DFT results

Calculations on lithium metaborate (Pca2<sub>1</sub>, no. 29) with r2SCAN yield a formation energy per atom of -2.56 eV atom⁻¹. In the lab, LiBO2 (P21/c) shows a formation enthalpy of -2.6745 eV/atom (298.15 K).
Calculations on zirconium dibromide (P6<sub>3</sub>/mmc, no. 194) with HSE06+D3 yield a formation energy per atom of -1.49 eV atom⁻¹. Experimentally, ZrBr2 (phase not stated) has a formation enthalpy of -96.7 kcal/mol (298 K).
With r2SCAN, we obtain for Rb<sub>2</sub>Fr<sub>2</sub>Se (R-3m, no. 166) a formation energy per atom of -0.72 eV atom⁻¹.
Calculations on La<sub>4</sub>Sr<sub>3</sub>C<sub>14</sub> (Immm, no. 71) with r2SCAN yield a formation energy per atom of -0.21 eV atom⁻¹.
Calculations on Pb<sub>3</sub>Tm<sub>5</sub>Ge (P6<sub>3</sub>/mcm, no. 193) with PBEsol yield a formation energy per atom of -0.66 eV atom⁻¹.
Calculations on ordered MgAs<sub>0.5</sub>P<sub>0.5</sub> (P2<sub>1</sub>2<sub>1</sub>2<sub>1</sub>, no. 19) with r2SCAN yield a formation energy per atom of -0.56 eV atom⁻¹.
With r²SCAN+U, we obtain for MnLiF<sub>3</sub> (Pc, no. 7) a formation energy per atom of -3.01 eV atom⁻¹.
With r²SCAN+rVV10, we obtain for InYTe<sub>2</sub> (R-3m, no. 166) a formation energy per atom of -1.14 eV atom⁻¹.
With r2SCAN, we obtain for GaZn<sub>2</sub>Ni (P6<sub>3</sub>/mmc, no. 194) a formation energy per atom of -0.23 eV atom⁻¹.
Calculations on Cu<sub>3</sub>TlSe<sub>2</sub> (C2/m, no. 12) with r²SCAN+rVV10 yield a formation energy per atom of -0.24 eV atom⁻¹.
With r2SCAN, we obtain for magnesium molybdate (C2/m, no. 12) a formation energy per atom of -2.46 eV atom⁻¹. As measured, MgMoO4 (monoclinic, C2/m) has a formation enthalpy of -1400.4 kJ/mol (298 K).
Calculations on Hf<sub>2</sub>B<sub>2</sub>C (R-3m, no. 166) with r2SCAN yield a formation energy per atom of -1.04 eV atom⁻¹.
With PBEsol, we obtain for LaSn6Ru3IrTe6 (R-3) a formation energy per atom of -0.47 eV atom⁻¹.
With r2SCAN, we obtain for Nd2BeO4 (P21/c) a formation energy per atom of -3.44 eV atom⁻¹.
With r2SCAN, we obtain for Ca3(PO4)2 (R-3m) a formation energy per atom of -3.12 eV atom⁻¹. In the lab, Ca3(PO4)2 (phase not stated) shows a formation enthalpy of -4120.8 kJ/mol (single crystal, 298 K).
Calculations on Ni2WMoSe4Cl4 (P-6m2) with r²SCAN+rVV10 yield a formation energy per atom of -0.89 eV atom⁻¹.